PBEsol run on GaAlNP (P-4m2) finished: single-crystal elastic constant C33 = 167.3 GPa, single-crystal elastic constant C44 = 83.40 GPa, Hill-averaged Poisson ratio = 0.280, empirical-model Hv = 9.527 GPa, polycrystalline longitudinal sound velocity = 7.268 km/s, transverse wave speed cT in a polycrystalline solid = 4.021 km/s
PBEsol run on TaSi5C6 (P3m1) (remark: without LO-TO splitting) finished: top zone-centre optical mode = 879 cm⁻¹
mBEEF run on V3MoSi2 (Cmmm), on the lattice of Ti3MoSi2 finished: calculated bandgap energy = 0.00 eV
BEEF-vdW run on RbHS (Cmcm), -2% (001) biaxial strain finished: total energy per atom referenced to zero strain = 1.825 meV/atom, average in-plane stress (tensile positive) = -0.457 GPa